Simulation summary

rev-vdW-DF2 gives an ordered monolayer of the thiol C11H25NS (R-SH → RS* + H*, R = 11-aminoundecyl, H* on a surface anion) on α-Al2O3 (surface orientation (0001), no adsorbates) (coverage 2.56 molecules nm⁻², 1 per surface cell) a number of gauche defects in the tails of 0 per cell, an average number of bonds between adsorbate and surface, Nb of 1 per molecule and a molecule–substrate bond length d(S–Al) of 2.21 angstrom.
rev-vdW-DF2 predicts that an ordered monolayer of the sulfonic acid C18H38O3S (R-SO3H → RSO3* + H*, R = octadecyl, H* on a surface anion) on bare (-111)-oriented monoclinic HfO2 surface (coverage 4.58 molecules nm⁻², 2 per surface cell) has a number of gauche defects in the tails of 0 per cell, an average number of bonds between adsorbate and surface, Nb of 1.5 per molecule and an average O(molecule)–Hf(surface) bond distance of 2.18 angstrom.
rev-vdW-DF2 gives an ordered monolayer of the alcohol C18H38O (R-OH → RO* + ½ H2, R = octadecyl) on unmodified molybdenum (110) (coverage 4.77 molecules nm⁻², 1 per surface cell) a number of gauche defects in the tails of 0 per cell, an average number of bonds between adsorbate and surface, Nb of 3 per molecule and an average O(molecule)–Mo(surface) bond distance of 2.21 angstrom.
rev-vdW-DF2 gives an ordered monolayer of the thiol C12H26S (R-SH → RS* + H*, R = dodecyl, H* on a surface anion) on clean TiO2 anatase (101) (coverage 3.45 molecules nm⁻², 2 per surface cell) (remark: protons moved, so the layer isn't quite the equation's product) a number of gauche defects in the tails of 0 per cell, an average number of bonds between adsorbate and surface, Nb of 1 per molecule and an average S(molecule)–Ti(surface) bond distance of 2.77 angstrom.
rev-vdW-DF2 gives an ordered monolayer of the thiol C11H22S (R-SH → RS* + ½ H2, R = undec-10-enyl) on unmodified tungsten (110) (coverage 4.04 molecules nm⁻², 2 per surface cell) a number of gauche defects in the tails of 0 per cell, an average number of bonds between adsorbate and surface, Nb of 3.5 per molecule and an average S(molecule)–W(surface) bond distance of 2.58 angstrom.
rev-vdW-DF2 predicts that an ordered monolayer of the alkyne C20H38 (R-C≡CH → RCC* + ½ H2, R = octadecyl) on unmodified copper (111) (coverage 3.64 molecules nm⁻², 1 per surface cell) has a number of gauche defects in the tails of 0 per cell, an average number of bonds between adsorbate and surface, Nb of 4 per molecule and an average C(molecule)–Cu(surface) bond distance of 2.13 angstrom.